Computed values

Q: What does PET-MAD, on structures that it relaxed and DFT didn't give for a (112)-oriented HfCuGe surface in I4/mmm (remark: on (112), next to Cu, Ge and Hf)?
A: The machine-learned force field (MLFF) energy of side-by-side H2 dissociation products at MLFF-optimized geometries is -0.37 eV.

Task: estimate the PET-MAD, on structures that it relaxed and DFT didn't result for the (11-1) surface of Ca2Ir2Al in C2/c (remark: on (11−1), next to Ca and Ir).
Answer: machine-learned force field (MLFF) energy of side-by-side H2 dissociation products at MLFF-optimized geometries -0.67 eV

Task: estimate the PET-MAD, on structures that it relaxed and DFT didn't result for a (001)-oriented MgZr2Cu surface in P4mm (remark: on the Cu side of (001), next to Cu and Zr).
Answer: machine-learned force field (MLFF) energy of side-by-side H2 dissociation products at MLFF-optimized geometries -1.18 eV

Task: estimate the PET-MAD, on structures that it relaxed and DFT didn't result for a (111)-oriented BaPdGe surface in P2_13 (remark: on the first side of (111), next to Ba and Pd).
Answer: machine-learned force field (MLFF) energy of side-by-side H2 dissociation products at MLFF-optimized geometries -1.20 eV

Task: estimate the PET-MAD, on structures that it relaxed and DFT didn't result for a (221)-oriented Fe3Ir5 surface in Cmmm (remark: on (221), next to Fe and Ir).
Answer: machine-learned force field (MLFF) energy of side-by-side H2 dissociation products at MLFF-optimized geometries -1.29 eV

Task: estimate the PET-MAD, on structures that it relaxed and DFT didn't result for a (001)-oriented Gd4Co3Ga16 surface in P4/mmm (remark: on the CoGa4 side of (001), next to Co).
Answer: machine-learned force field (MLFF) energy of side-by-side H2 dissociation products at MLFF-optimized geometries -0.59 eV